Computed values

* BaMgPd2Al2 (P-3m1): DFT-PBEsol energy of formation -0.62 eV per atom
* GaAsSSe3 (P1): DFT (r2SCAN) energy of formation -0.30 eV per atom
* Sr5Te2S2Se (C2/m): SevenNet-0 (machine-learned potential) energy of formation -1.94 eV per atom
* ordered Al0.25Ga0.75P (P3m1): PET-OMat-S (machine-learned potential) energy of formation -0.47 eV per atom